Simulation summary

When orthorhombic HfSnO4 (hafnium tin oxide) (space group Cmmm) is calculated with LAK (remark: doubtful: it includes the strain energy of another functional's geometry), the E_f is -2.98 eV/atom.
When trigonal intermetallic TaNb3Cr8 (space group P3m1) is calculated with r2SCAN, the E_f is 0.14 eV/atom.
We ran PBEsol on orthorhombic GeIrPtSi (space group Pmn21) and found that its E_f is -0.62 eV/atom.
We ran r2SCAN on trigonal K3NaO8Te2 (space group P-3m1) and found that its E_f is -1.51 eV/atom.
When monoclinic Hg2Al3InSe8 (mercury aluminum indium selenide) (space group C2) is calculated with PBEsol, the E_f is -0.61 eV/atom.
We ran PW91 on zinc-blende GeSi (remark: doubtful: it includes the strain energy of another functional's geometry) and found that its E_f is 0.03 eV/atom.
We ran SCAN on MgZn4S5 (space group R3m) (remark: doubtful: it includes the strain energy of another functional's geometry) and found that its E_f is -1.09 eV/atom.
When orthorhombic intermetallic Mn4Pt5Ni7 (space group Cmm2) is calculated with r2SCAN, the E_f is -0.37 eV/atom.
We ran MACE-MPA-0 (machine-learned potential) on orthorhombic B2Be2MgO6 (space group Pnnm) and found that its E_f is -2.50 eV/atom.
When PTaC2 (space group R3m) is calculated with PBEsol, the E_f is 0.34 eV/atom.
We ran WC on trigonal Ba2HfO9SrTi2 (space group P3m1) (remark: doubtful: it includes the strain energy of another functional's geometry) and found that its E_f is -3.26 eV/atom.
When tetragonal Ge6Hf2Ni3Pt3Zr4 (space group P-4m2) is calculated with r2SCAN, the E_f is -0.95 eV/atom.
We ran LDA on monoclinic Bi4Sb2Te9 (space group C2/m) (remark: doubtful: it includes the strain energy of another functional's geometry) and found that its E_f is -0.16 eV/atom.
We ran PBE+D3(BJ) on rhombohedral In2SeTe (space group R3m) and found that its E_f is -0.36 eV/atom.
We ran LDA on rhombohedral As2BeGe (space group R3m) and found that its E_f is -0.12 eV/atom.
We ran PBEsol on ZrTiInC (space group P-6m2) and found that its E_f is -0.74 eV/atom.
When monoclinic PdNiSi2 (palladium nickel silicide) (space group P21/m) is calculated with PBE (remark: doubtful: it includes the strain energy of another functional's geometry), the E_f is -0.48 eV/atom.
When monoclinic BiS3Sb3Te3 (space group Cm) is calculated with PBE+D3(BJ), the E_f is -0.19 eV/atom.
When 3C-carborundum is calculated with r2SCAN (remark: doubtful: it includes the strain energy of another functional's geometry), the E_f is -0.36 eV/atom. Measurements on it find a formation enthalpy of -65.3 kJ/mol, or -0.338 eV/atom (β, cubic, 298 K).
We ran PBE on monoclinic Sb4Se3Te3 (space group Cm) (remark: doubtful: it includes the strain energy of another functional's geometry) and found that its E_f is -0.16 eV/atom.
We ran r2SCAN on In2Ga2AlP5 (space group Cm) (remark: doubtful: it includes the strain energy of another functional's geometry) and found that its E_f is -0.49 eV/atom.
When monoclinic AsP7Zr4 (space group Pm) is calculated with PBEsol, the E_f is -1.06 eV/atom.
When β-quartz germanium oxide (space group P6222) is calculated with r2SCAN, the E_f is -1.68 eV/atom. When GeO2 (phase not stated) is measured, the formation enthalpy is -580 kJ/mol, or -2 eV/atom (298 K).
We ran optB88-vdW on orthorhombic Ge2Si4Ta2Ti (space group C222) and found that its E_f is -0.32 eV/atom.